- SiC: 4H-SiC with 3 H added and 1 Si removed, in charge state +1, structure 4d635a: PBEsol ΔE vs. initial structure -2.53 eV
- In2O3: In2O3 with 4 O added, in charge state −2, structure e9414b: PBEsol ΔE vs. initial structure -0.16 eV